DFT results

Crystal  Functional  W_sep [J/m²]  Shortest film–substrate distance [Å]  Φ(TaSe3) − Φ(W) [eV]
TaSe3 (10-1) [P21/m]/W (110) [Im-3m]  r2SCAN+rVV10  1.92  2.44  0.197